Calculated properties

r2SCAN+rVV10 predicts that the reaction C2H3O2* → C2H2O + HO* at a full inhibitor layer of acetic acid (bound by AcOH → C2H3O2* + ½ H2; 7.2 per nm²) on clean Pt(111) (1.67 nm² cell) (remark: the saddle may be that of another motion) has a Bader charge of the reacting Pt atom at the transition state of 0.19 e, a Bader charge of the reacting C atom at the transition state of 1.05 e and a Bader charge of the reacting O atom at the transition state of -0.87 e.